DFT results

formula & case & theory & remark & shortest edge of the pseudocubic cell [Å] & middle edge of the pseudocubic cell [Å] & longest edge of the pseudocubic cell [Å] \\
\hline
Sr-substituted Pbca ZrO2 (3.12% of cation sites) carrying both compensating (1.56%) and uncompensated (3.12%) vacancies on the O sublattice & stress-free, one quasi-random Zr31SrO61 cell & r²SCAN & not checked against measurements & 5.048 & 5.111 & 5.270 \\
vacancy-compensated antipolar Pbca-ZrO2 (3.12 cation% Y, 3.12 cation% Gd, 1.56% of O sites vacant) & stress-free, one quasi-random Zr30YGdO63 cell & r²SCAN & not checked against measurements & 5.063 & 5.128 & 5.283 \\
antipolar Pbca-ZrO2 with 12.5% of the host cations replaced by gallium and 3.12% of the oxygen sites left vacant to compensate & clamped to the polar phase's (001) plane at -2% biaxial strain, in its own lowest orientation, one quasi-random Zr28Ga4O62 cell & r²SCAN+rVV10 & not checked against measurements & 4.942 & 5.157 & 5.211 \\
monoclinic (P21/c) ZrO2 where Al occupies 3.12% of the cation sites and Cl occupies 1.56% of the anion sites & stress-free, one quasi-random Zr31AlO63Cl cell & LDA & not checked against measurements & 5.093 & 5.174 & 5.261 \\
Y/Cl co-substituted tetragonal ZrO2 of space group P42/nmc, with Y on 3.12% of cation sites and Cl on 1.56% of anion sites & stress-free, one quasi-random Zr31YO63Cl cell & GGA-PBEsol & not checked against measurements & 5.104 & 5.106 & 5.227 \\
centrosymmetric tetragonal P42/nmc HfO2 with S on 3.12% of the anion positions & stress-free, Hf32O62S2 cell & r²SCAN+rVV10 & not checked against measurements; the tetragonal cell is distorted, and is tetragonal only on average & 5.107 & 5.114 & 5.200 \\
polar orthorhombic (Pca21) ZrO2 with Sc on 12.5% of the cation sites and compensating vacancies on 3.12% of the O sites & clamped to the polar phase's (001) plane at +2% biaxial strain, in its own lowest orientation, one quasi-random Zr28Sc4O62 cell & GGA-PBEsol & not checked against measurements & 4.995 & 5.154 & 5.323 \\
monoclinic HfO2 (P21/c) alloyed with Sr and Nb at 3.12% and 6.25% of the metal sites, respectively & stress-free, one quasi-random Hf29Nb2SrO64 cell & HSE & not checked against measurements & 5.134 & 5.182 & 5.308 \\
polar orthorhombic (Pca21) HfO2 with Nd on 6.25% of the cation sites and compensating vacancies on 1.56% of the O sites & clamped to the polar phase's (001) plane at 0% biaxial strain, in its own lowest orientation, one quasi-random Hf30Nd2O63 cell & r²SCAN+rVV10 & not checked against measurements & 5.041 & 5.083 & 5.258 \\
Pbcn-phase Hf0.5Zr0.5O2 with Al and W substituting 12.5% and 6.25% of the cations, respectively & stress-free, one quasi-random Hf13Zr13Al4W2O64 cell & r²SCAN+rVV10 & not checked against measurements & 4.890 & 5.119 & 5.593 \\
monoclinic (P21/c) Hf0.75Zr0.25O2 with Mg on 3.12% of the cation sites and compensating vacancies on 1.56% of the O sites & stress-free, one quasi-random Hf23Zr8MgO63 cell & r²SCAN & not checked against measurements & 5.129 & 5.179 & 5.304 \\
O-deficient orthorhombic Pca2_1 ZrO2 with uncompensated vacancies on 3.12% of the O sites & clamped to the polar phase's (001) plane at +2% biaxial strain, in its own lowest orientation, Zr32O62 cell & r²SCAN+rVV10 & not checked against measurements & 4.993 & 5.164 & 5.374 \\
La,Ta-codoped polar orthorhombic HfO2 (Pca2₁) with 6.25% La and 6.25% Ta on the cation sites & clamped to the polar phase's (001) plane at +2% biaxial strain, in its own lowest orientation, one quasi-random Hf28La2Ta2O64 cell & GGA-PBEsol & not checked against measurements & 4.995 & 5.158 & 5.356 \\
zinc-doped ZrO2 in the polar Pca2_1 phase, Zn on 3.12% of cation sites with compensating V_O on 1.56% of O sites & clamped to the polar phase's (001) plane at 0% biaxial strain, in its own lowest orientation, one quasi-random Zr31ZnO63 cell & LDA & not checked against measurements & 5.014 & 5.043 & 5.206 \\
tetragonal (P42/nmc) Hf0.5Zr0.5O2 with Pr on 6.25% of the cation sites and compensating vacancies on 1.56% of the O sites & stress-free, one quasi-random Hf15Zr15Pr2O63 cell & r²SCAN+rVV10 & not checked against measurements; the tetragonal cell is distorted, and is tetragonal only on average & 5.102 & 5.109 & 5.205 \\
non-polar orthorhombic (Pbcn) HfO2 with Sn on 6.25% of the cation sites & clamped to the polar phase's (001) plane at 0% biaxial strain, in its own lowest orientation, one quasi-random Hf30Sn2O64 cell & r²SCAN+rVV10 & not checked against measurements & 5.015 & 5.235 & 5.611 \\
magnesium-doped Hf0.5Zr0.5O2 in the polar Pca2_1 phase, Mg on 6.25% of cation sites with compensating V_O on 3.12% of O sites & clamped to the polar phase's (001) plane at +2% biaxial strain, in its own lowest orientation, one quasi-random Hf15Zr15Mg2O62 cell & GGA-PBEsol & not checked against measurements & 4.980 & 5.141 & 5.318 \\
monoclinic (P21/c) ZrO2 with Gd on 12.5% of the cation sites and compensating vacancies on 3.12% of the O sites & clamped to the polar phase's (001) plane at +2% biaxial strain, in its own lowest orientation, one quasi-random Zr28Gd4O62 cell & GGA-PBEsol & not checked against measurements & 5.185 & 5.201 & 5.384 \\
polar orthorhombic (Pca21) HfO2 with Er on 6.25% of the cation sites and compensating vacancies on 1.56% of the O sites & clamped to the polar phase's (111) plane at 0% biaxial strain, in its own lowest orientation, one quasi-random Hf30Er2O63 cell & r²SCAN & not checked against measurements & 5.046 & 5.093 & 5.255 \\
Ga-doped tetragonal (P42/nmc) Hf0.25Zr0.75O2 with Ga on 12.5% of cation sites and compensating vacancies on 3.12% of O sites & stress-free, one quasi-random Zr21Hf7Ga4O62 cell & GGA-PBEsol & not checked against measurements; the tetragonal cell is distorted, and is tetragonal only on average & 5.051 & 5.076 & 5.136 \\
(Sr, Mo)-codoped t-HfO2 (P42/nmc) with dopants on 6.25% and 6.25% of cation sites, respectively & stress-free, one quasi-random Hf28Sr2Mo2O64 cell & GGA-PBEsol & not checked against measurements; the tetragonal cell is distorted, and is tetragonal only on average & 5.092 & 5.121 & 5.167 \\
La,Nb co-doped antipolar orthorhombic Pbca HfO2 with 6.25% La and 6.25% Nb on the cation sites & clamped to the polar phase's (001) plane at +2% biaxial strain, in its own lowest orientation, one quasi-random Hf28La2Nb2O64 cell & GGA-PBEsol & not checked against measurements & 4.947 & 5.158 & 5.357 \\
nonpolar orthorhombic Pbcn polymorph of HfO2 in which La occupies 3.12% of the metal positions and H occupies 1.56% of the anion positions & stress-free, one quasi-random Hf31LaO63H cell & r²SCAN+rVV10 & not checked against measurements & 4.930 & 5.210 & 5.705 \\
Mg,Nb co-doped antipolar orthorhombic Pbca HfO2 with 6.25% Mg and 12.5% Nb on the cation sites & stress-free, one quasi-random Hf26Nb4Mg2O64 cell & GGA-PBEsol & not checked against measurements & 4.967 & 5.030 & 5.197 \\
polar orthorhombic (Pca21) HfO2 with Ti on 12.5% of the cation sites & clamped to the polar phase's (001) plane at -2% biaxial strain, in its own lowest orientation, one quasi-random Hf28Ti4O64 cell & LDA & not checked against measurements & 4.838 & 5.053 & 5.172 \\
Hf0.5Zr0.5O2 in the antipolar orthorhombic Pbca structure with a non-compensated O vacancy content of 3.12% (per O site) & clamped to the polar phase's (111) plane at +2% biaxial strain, in its own lowest orientation, one quasi-random Hf16Zr16O62 cell & LDA & not checked against measurements & 5.026 & 5.031 & 5.235 \\
antipolar orthorhombic (Pbca) ZrO2 with La on 6.25% of the cation sites and compensating vacancies on 1.56% of the O sites & clamped to the polar phase's (111) plane at +1% biaxial strain, in its own lowest orientation, one quasi-random Zr30La2O63 cell & GGA-PBEsol & not checked against measurements & 5.076 & 5.129 & 5.294 \\
P21/c monoclinic phase of ZrO2 with Sn dopants occupying 6.25% of cation sites & clamped to the polar phase's (001) plane at 0% biaxial strain, in its own lowest orientation, one quasi-random Zr30Sn2O64 cell & GGA-PBEsol & not checked against measurements & 5.048 & 5.263 & 5.282 \\
antipolar Pbca-ZrO2 with 6.25% of the host cations replaced by strontium and 3.12% of the oxygen sites left vacant to compensate & clamped to the polar phase's (111) plane at +2% biaxial strain, in its own lowest orientation, one quasi-random Zr30Sr2O62 cell & LDA & not checked against measurements & 5.074 & 5.109 & 5.225 \\
antipolar orthorhombic (Pbca) ZrO2 with Be on 3.12% of the cation sites and compensating vacancies on 1.56% of the O sites & clamped to the polar phase's (111) plane at +2% biaxial strain, in its own lowest orientation, one quasi-random Zr31BeO63 cell & r²SCAN+rVV10 & not checked against measurements & 5.089 & 5.129 & 5.317 \\
strontium-doped HfO2 in the polar Pca2_1 phase, Sr on 6.25% of cation sites with compensating V_O on 3.12% of O sites & clamped to the polar phase's (111) plane at +2% biaxial strain, in its own lowest orientation, one quasi-random Hf30Sr2O62 cell & LDA & not checked against measurements; the best-oriented polar phase is strongly distorted & 5.025 & 5.090 & 5.196 \\
Hf0.5Zr0.5O2:Y,H (antipolar Pbca, Y = 3.12% of cations, H = 1.56% of anions) & stress-free, one quasi-random Zr16Hf15YO63H cell & r²SCAN+rVV10 & not checked against measurements & 5.020 & 5.076 & 5.244 \\